Calculated properties

GaNi2Pt in I-4m2 was studied in DFT-LDA (remark: doubtful: it includes the strain energy of another functional's geometry), where its formation energy equals -0.38 eV per atom.
Within SOGGA, Cs2CeIBr5 in Cm is found to have a formation energy of -1.80 eV per atom.
An ultrathin sheet of HfCu2Se3 in P21/m (layer count 1) was studied in DFT-LDA (remark: doubtful: it includes the strain energy of another functional's geometry), where its formation energy equals -0.65 eV per atom.
Within PET-OMAD-S (machine-learned potential), Sn2Ge7Si3 in Cm is found to have a formation energy of 0.07 eV per atom.
AlNiScN in P4/nmm was studied in BEEF-vdW (remark: doubtful: it includes the strain energy of another functional's geometry), where its formation energy equals -0.91 eV per atom.
Within GGA-PBEsol, TiZrMgO5 in C2/m is found to have a formation energy of -3.20 eV per atom.
MgTa2O6 in C2/m was studied in rSCAN, where its formation energy equals -3.09 eV per atom.
Within GGA-PBEsol, La2MnGaO6 in R-3 is found to have a formation energy of -2.70 eV per atom.
ordered Cs0.25Rb0.75ScS2 in R3m was studied in r2SCAN+rVV10, where its formation energy equals -2.07 eV per atom.
ScHf2Zn9 in C2/m was studied in r²SCAN, where its formation energy equals -0.27 eV per atom.
Within rVV10, Cr2Ta2O11 in R-3m is found to have a formation energy of -2.40 eV per atom.
Cs2Fe4Sb3P in Amm2 was studied in AM05 (remark: doubtful: it includes the strain energy of another functional's geometry), where its formation energy equals -0.11 eV per atom.